DFT results

PET-MAD-S 1.6 (machine-learned potential) gives neutral N in an interstitial position in ordered PdIn₀.₇₅Al₀.₂₅ (space group R3) (32-atom supercell, elemental reference states) a formation energy of 2.00 eV.
PET-OMAD-S (machine-learned potential) gives a neutral Cd-on-Hg antisite defect (next to 3 S and 1 Se) in ordered Cd₀.₅Hg₀.₅S₀.₅Se₀.₅ (space group Cm) (32-atom supercell, elemental reference states) a formation energy of -0.84 eV.
SevenNet-l3i5 (machine-learned potential) gives the neutral La self-interstitial in lanthanum tantalum oxide LaTa₃O₉ (space group Pnma) (52-atom supercell, elemental reference states) a formation energy of -0.33 eV.
TM gives a neutral vacant Pb site (site 2 of 2) in Pb₄GeTe₅ (space group C2/m) (30-atom supercell, elemental reference states) (remark: doubtful: it includes the strain energy of another functional's geometry) a formation energy of 1.88 eV.